DFT results

* α-aluminum(III) oxide (space group R-3c, No. 167), pair made of a substitutional nitrogen impurity at the oxygen site and a vacancy on the oxygen sublattice, ground-state configuration in each charge state: DD-r2SCAN (remark: the supercell may bias an open shell's anisotropy; not checked against measurements) lowest principal value of the force dipole tensor at defect charge q = 0 (positive when it dilates the crystal) 2.1 eV, intermediate principal elastic dipole component, charge 0 (sign convention: positive = expansive) 4.6 eV, largest eigenvalue of the defect force-dipole tensor at charge 0 (positive when the defect expands the lattice) 6.6 eV
* 4H-carborundum (space group P63mc, No. 186), vacancy on the carbon sublattice, ground-state configuration in each charge state: r2SCAN (remark: not checked against measurements) lowest principal value of the force dipole tensor at defect charge q = 0 (positive when it dilates the crystal) -12.4 eV, intermediate principal elastic dipole component, charge 0 (sign convention: positive = expansive) -8.2 eV, largest eigenvalue of the defect force-dipole tensor at charge 0 (positive when the defect expands the lattice) 13.4 eV